First-principles data

- Ni(CH₃)Cl adsorbed on the Ni(111) surface: rev-vdW-DF2 (remark: this method missed its lab check) E_form using solid Ni and CH₄, HCl and H₂ gases as references -0.09 eV
- P63mc GaN containing 1.2×10²¹ cm⁻³ of Hf_Ga substitutional defects (2.78% of Ga sites), periodic dopants in the neutral charge state, lattice vectors of the r2SCAN-relaxed undoped host: r²SCAN (remark: not checked against measurements) mean linear eigenstrain of the cell 0.478 %, stress-free strain along c 0.441 %, lattice strain perpendicular to the c axis upon cell relaxation 0.497 %, doping-induced linear strain coefficient β (ε = βN) 3.92 Å3, calculated strain-induced band-gap shift (dopant lattice strain only) -0.094 eV
- a-Zr₂Al₂O₇, one Ar atom, at one cell's bottleneck, in a ring of 2 Al, 3 Zr and 5 O atoms, centred 1.29 Å from the nearest atom of the undisturbed glass, closest contact Ar to O 2.43 Å: r2SCAN on r2SCAN+rVV10 geometries (remark: not checked against measurements; a learned potential made the glass; bonds of the glass change; a lower path may be missing) activation energy of permeability (peak of the lowest-barrier path across the glass, gas-phase reference) 6.00 eV, bottleneck energy of the easiest diffusion path through the glass, relative to the most stable site 2.86 eV
- trimethylindium (TMI) on pristine RuO₂(110), coverage 0.85 × 10¹⁴ cm⁻², molecular state: r2SCAN+rVV10 (remark: the slab's magnetism is unchecked; the slab's magnetism is probably much exaggerated; at best metastable, as a reacted form is lower in r2SCAN+rVV10) shortest C-Ru bond length between adsorbate and surface 2.56 angstrom, maximum change in In–C bond length upon adsorption -0.030 angstrom, maximum change in C–H bond length upon adsorption 0.012 angstrom
- gaseous GeBr2I2, name: dibromodiiodogermane: G0W0@ωB97X-D3(BJ)//ωB97X-D3(BJ) electron binding energy of occupied level 1, numbered downward from the highest with degenerate levels taken together 10.1 eV, electron binding energy of occupied level 2, numbered downward from the highest with degenerate levels taken together 10.3 eV, electron binding energy of occupied level 3, numbered downward from the highest with degenerate levels taken together 10.6 eV, electron binding energy of occupied level 4, numbered downward from the highest with degenerate levels taken together 10.9 eV, electron binding energy of occupied level 5, numbered downward from the highest with degenerate levels taken together 11.4 eV, electron binding energy of occupied level 6, numbered downward from the highest with degenerate levels taken together 13.0 eV
- wurtzite aluminium nitride, Al_N center, N↑ − N↓ equivalent to 2 μB at q = 0 and 1 μB at q = -1: HSE06 + one-dimensional multiphonon theory (remark: from an extrapolated curve; depends on where the coupling is taken; such values missed their lab check badly, and real capture can be far faster) direct non-radiative multiphonon capture cross-section for electrons at 300 K, defect initially in charge state 0 2.1e-19 cm², direct non-radiative multiphonon capture cross-section for electrons at 150 K, defect initially in charge state 0 1.5e-19 cm², direct non-radiative multiphonon capture cross-section for electrons at 450 K, defect initially in charge state 0 3.7e-19 cm², electron capture coefficient Cn at 300 K by direct multiphonon capture, initial charge state 0 4.4e-12 cm³/s, Eσ for electron capture near 300 K, initial charge state q = 0 0.03 eV
- clean Rh(111) surface, band of the C-O stretch of CO bonded to three Rh (one mode per cell) at the reacting site after the step CoCp(CO)2 → Co(C5H5)(CO)* + CO*, cell covering 1.0 square nanometres: GGA-PBEsol (remark: the product may have lower forms) avg. bond length (stretching bonds) 1.198 angstrom
- rutile stannic oxide, Al_Sn-In_Sn pair, charge -1, spin 1/2, about Cs symmetry, nucleus: Al with 6 O at 1.86 to 2.06 Å, part of the defect, 2.06 Å from the atom with the most spin: HSE (remark: the isotropic part lacks core polarization) ²⁷Al isotropic hyperfine coupling constant -14.3 MHz, ²⁷Al dipolar hyperfine coupling b (A∥ = a_iso + 2b) 1.00 MHz
- the aqueous cleavage of the Ge-O bond of Ge(OH)3-OGe(OH)3 (a cluster model of GeO2) by OH⁻, no further explicit waters, etchant at 1 mol/L, associative path: r2SCAN-D4/SMD//B3LYP-D4 (remark: this method missed its lab check; the change with temperature is unreliable; with so few waters the barrier may be far off) log10 of the per-bond transition state theory rate in s⁻¹ at 80 °C in 1 M etchant 8.0
- Mo (molybdenum) (space group Im-3m), (210)-oriented surface, 15.5 Å thick slab, relaxed (1×1) surface cell, cleaved between planes 0.70 Å apart, topmost Mo atom: r²SCAN (remark: r2SCAN probably overstates the clean faces' magnetism) atomic displacement along the outward surface normal from the bulk-truncated position -0.21 angstrom, magnitude of the lateral shift from the unrelaxed bulk position 0.12 angstrom, Bader effective charge Q -0.13 e, shortest Mo-Mo interatomic distance 2.562 angstrom
- C (space group Fd-3m), S on C's site, net spin 1 μB at charge +1 and 0 μB at charge 0: HISS (remark: such values missed their lab check) vertical PL energy, conduction band electron captured by the defect at q = +1 1.07 eV, vertical photoionisation energy for electron release from charge state 0 2.33 eV, vertical emission energy for recombination of a valence band hole with the defect in charge state 0 3.69 eV, vertical hole photoionization energy of the defect in charge state +1 4.95 eV
- ordered Ga₀.₈₇₅Al₀.₁₂₅As (space group F-43m), Ru_Al center, chemically ordered alloy: r²SCAN (remark: this charge state isn't settled) shortest Ru–As separation, defect charge -1 2.36 angstrom, off-centre displacement of the Ru atom at charge -1 0.15 angstrom
- Y-doped, O-deficient tetragonal HfO₂ (P42/nmc) with Y on 12.5% of cation sites and compensating vacancies on 3.12% of O sites, polar-phase (001) in-plane lattice, ε∥ = +2%, this phase in its lowest-energy epitaxial orientation, single quasirandom Hf₂₈Y₄O₆₂ supercell: r2SCAN+rVV10 (remark: the tetragonal cell is distorted, and is tetragonal only on average) volume per cation 34.95 Å3, mean biaxial stress (tension positive) 6.8 GPa
- bare (10-10)-oriented GaN surface, ordered monolayer of the carboxylic acid C3H6O2 (R-COOH → RCOO* + H*, R = ethyl, H* on a surface anion), coverage 3.04 molecules nm⁻², 1 per surface cell: rev-vdW-DF2 (remark: this kind of calculation missed its lab check) monolayer height, measured from the uncoated surface's highest atom to the molecules' highest atom with H omitted 3.6 angstrom
- gaseous TiF4(C2H4), name: (ethylene)tetrafluorotitanium: G0W0@ωB97X-D3(BJ)//ωB97X-D3(BJ) (remark: not checked against measurements) electron binding energy of occupied level 7, numbered downward from the highest with degenerate levels taken together 16.2 eV, electron binding energy of occupied level 8, numbered downward from the highest with degenerate levels taken together 16.3 eV, electron binding energy of occupied level 9, numbered downward from the highest with degenerate levels taken together 16.6 eV, electron binding energy of occupied level 10, numbered downward from the highest with degenerate levels taken together 17.2 eV, electron binding energy of occupied level 11, numbered downward from the highest with degenerate levels taken together 20.4 eV, electron binding energy of occupied level 12, numbered downward from the highest with degenerate levels taken together 25.5 eV
- amorphous In-Zn oxide (In:Zn = 2:1), O atom (bonded to 3 In and 1 Zn; 3.76 Å from the defect) at an O vacancy (charge +2; the missing O was bonded to 3 In and 1 Zn; nearest metals Zn at 2.0 Å, In at 2.4 Å, In at 2.5 Å, In at 2.6 Å and In at 3.3 Å): HSE06 on r2SCAN geometries (remark: such values missed their lab check; a learned potential made the glass) ¹⁷O QCC (C_Q) -1.83 MHz
- monoclinic zirconium oxide, Nb_Zr-Fᵢ pair, charge +1, spin 1/2, about C1 symmetry, nucleus: F with 2 O at 2.11 to 2.36 Å and 3 Zr at 2.25 to 2.44 Å, part of the defect, 2.11 Å from the atom with the most spin: HSE (remark: a lower, rearranged state exists) spin density integrated over the atom's Voronoi cell 0.088 electrons, atomic s spin population ρs (PAW sphere) 0.004 electrons, p-orbital spin population in the atom's PAW sphere 0.082 electrons
- antiparallel MgBr₂-on-SnSe₂ bilayer along the AbC AcB → AbC BaC sliding path, site order bottom to top, uppercase = anion, coherently strained layers: optB86b-vdW (remark: not checked against measurements) unit-cell parameter 3.829 angstrom, change in the vacuum-to-vacuum electric potential difference, top minus bottom -12.1 mV, switchable 2D polarization (half the absolute change in out-of-plane dipole moment per unit area) 0.054 pC/m
- amorphous In-Ga-Zn oxide (In:Ga:Zn = 4:2:3), O atom (neighbours Zn at 2.01 Å (which has 5 O), In at 2.15 Å (5 O), In at 2.22 Å (6 O), In at 2.24 Å (5 O)), defect-free, quenched sample 5, 1 eV broadening, energy scale calibrated to ZnO's measured peak: LAK with a full core hole on r2SCAN geometries (remark: not checked against measurements; a learned potential made the glass) oxygen K-edge photoabsorption cross section at peak 1 of 3 1.20 Mb, X-ray absorption cross-section σ at the 2nd of 3 O K-edge peaks 0.56 Mb, O K-edge NEXAFS cross section at the 3rd of 3 maxima 0.55 Mb
- vacant Al site near the interface of Si₃N₄ on both polar faces of Al₀.₂₅Ga₀.₇₅N, 1.4 Å into Al₀.₂₅Ga₀.₇₅N from interface 2, N-face Al₀.₂₅Ga₀.₇₅N (000-1) / Si₃N₄, 4-fold N coordination: HSE (remark: one site in one model; this method missed its lab check) isotropic part of the 14N hyperfine tensor at the atom with the largest spin, charge state +2 50.3 MHz
- NbAs (niobium monoarsenide) (space group I4₁md), brittle cleavage parallel to the (001) crystallographic plane, NbAs prototype, cleavage through the 1.97 Å interlayer gap, complementary Nb and As terminations: r²SCAN (remark: r2SCAN probably overstates the clean faces' magnetism) maximum local magnetic moment at a rigid opening of 1.05 Å 0.37 μB, maximum local magnetic moment at a rigid opening of 1.4 Å 0.66 μB, maximum local magnetic moment at a rigid opening of 1.9 Å 0.88 μB, maximum local magnetic moment at a rigid opening of 2.6 Å 1.00 μB, maximum local magnetic moment at a rigid opening of 3.6 Å 1.03 μB, maximum local magnetic moment at large rigid separation 1.02 μB
- 3C-carborundum (space group F-43m), C_Si-Hᵢ pair, 3C polytype, charge +1, C3v symmetry, atom: the defect's H, with 1 C as neighbours: r²SCAN ωE (stiffest axis, all other atoms clamped) 2873 cm^-1, single-atom vibrational frequency along the axis of intermediate stiffness with all other atoms frozen 766 cm^-1, Einstein-oscillator wavenumber ν̃_E for one atom vibrating along its axis of smallest force constant in an otherwise rigid lattice 763 cm^-1
- Ge vacancy near the SiO₂/strained Si₀.₅Ge₀.₅(001) interface (in-plane lattice parameter of Si), in the Si₀.₅Ge₀.₅, 3.3 Å away from interface 2, site bonded to 2 germanium and 2 silicon atoms: HSE (remark: one site in one model; a nearby site is lower; a lower state of another sort isn't counted; not converged with the cell's size; this method missed its lab check) defect level above the Si₀.₅Ge₀.₅ VBM for a change of charge from 0 to -1 with atoms frozen in the initial-state geometry 0.30 eV, energy gained by relaxing the defect in charge state -1 from the geometry of charge state 0 0.21 eV, defect level above the Si₀.₅Ge₀.₅ VBM for a change of charge from -1 to 0 with atoms frozen in the initial-state geometry -0.04 eV, energy gained by relaxing the defect in charge state 0 from the geometry of charge state -1 0.12 eV, offset ΔQ of the potential energy minima in the configuration coordinate diagram, 0/-1 3.2 amu^½ Å
- reaction SiH₃N(CH₃)₂* → SiH₂N(CH₃)₂* + H* on Si-terminated CoSi₂(111) precovered with 3.4 (EtCp) per nm², 1.49 nm² of surface per periodic cell: harmonic transition-state theory on RPBE//rev-vdW-DF2 (remark: the layer has a lower arrangement that the search missed; the barrier may be too high, as the path starts above the reactants' lowest state; may be too fast, as any rise to the separated fragments isn't counted) log10 of the reactive sticking probability at 300 °C, assuming no blocking by the layer -35.4